Task: estimate the transition-state theory on r2SCAN+rVV10 (no better than guessing on published processes) result for the initial uptake of bis(ethylcyclopentadienyl)ruthenium after the inhibitor pyridine (100 Pa; a layer with a one-molecule gap in each cell wherever it stays) on pristine Cu(111) against a methylated amorphous SiO2 model of SiOCH bearing 2.8 Si-CH3 and 1.4 OH groups per nm² (precursor partial pressure 10 Pa) (remark: this method missed its lab check on sticking probabilities; first steps on ideal surfaces, not a film's selectivity; one patch of a glass that a learned potential made; the slab may have a lower form; this approach missed its lab check on selectivity; uptake on Cu(111) is rough; uptake on SiOCH may be too high).
Answer: log10 of the Cu(111)/SiOCH uptake rate ratio at 250 °C 4.2 and log10 of the Cu(111)/SiOCH uptake rate ratio at 350 °C 12.6